DFT results

## fcc iron, substitutional Ag atom, 1 in 27
SevenNet-0 (machine-learned potential) results
substitution energy: 1.23 eV

## 6R-tantalum disulfide, C-for-S substitution (site 3 of 4), 1 in 16
vdW-DF2 results
substitution energy: 2.70 eV

## BaCaZnSb2 (space group Cmc2_1), Bi-for-Sb substitution (8-fold site), 1 in 12
LDA results
remark: doubtful: it includes the strain energy of another functional's geometry
substitution energy: 0.39 eV

## CdHg2STe2 (space group Imm2), Ga-for-Hg substitution (next to 4 Te), 1 in 10
PET-OMat-S (machine-learned potential) results
substitution energy: -0.38 eV

## Sn3GeSe4 (space group Pm), Bi substituting for Se (site 1 of 4), 1 in 16
optB86b-vdW results
remark: doubtful: it includes the strain energy of another functional's geometry
substitution energy: 1.59 eV

## Ge3Si2C (space group P3m1), Ga-for-Si substitution (site 1 of 2), 1 in 18
LDA results
remark: doubtful: it includes the strain energy of another functional's geometry
substitution energy: 0.15 eV

## W2SSe2Te (space group P3m1), Br-for-Se substitution (site 2 of 2), 1 in 8
LDA results
remark: doubtful: it includes the strain energy of another functional's geometry
substitution energy: 1.25 eV

## wurtzite-stannite copper zinc silicon sulfide, Sb-for-Si substitution, 1 in 4
BEEF-vdW results
remark: doubtful: it includes the strain energy of another functional's geometry
substitution energy: 2.33 eV

## FrPbSb (space group C2/m), Sn-for-Sb substitution, 1 in 12
PET-MAD-S 1.6 (machine-learned potential) results
substitution energy: 0.71 eV

## Bi3AsS3 (space group P2_1/m), Sn-for-As substitution, 1 in 4
PBEsol results
substitution energy: 1.13 eV

## Li2ZnGeSe4 (space group Pc), Mg-for-Li substitution (site 1 of 2), 1 in 8
WC results
remark: doubtful: it includes the strain energy of another functional's geometry
substitution energy: 0.54 eV

## ScNiZn4 (space group Pmma), W-for-Sc substitution, 1 in 4
LDA results
remark: doubtful: it includes the strain energy of another functional's geometry
substitution energy: 2.72 eV

## W2Ir3Zn (space group P4/mmm), Li substituting for Zn, 1 in 4
r²SCAN results
substitution energy: 0.30 eV

## Ag3PSe4 (space group Pmn2_1), Te-for-P substitution, 1 in 4
optPBE-vdW results
remark: doubtful: it includes the strain energy of another functional's geometry
substitution energy: 0.88 eV

## Pb2SeTe (space group R3m), As-for-Se substitution, 1 in 7
SevenNet-0 (machine-learned potential) results
substitution energy: 1.23 eV

## VCuAl (space group P4/nmm), Ta-for-vanadium substitution, 1 in 8
PBEsol results
substitution energy: 0.58 eV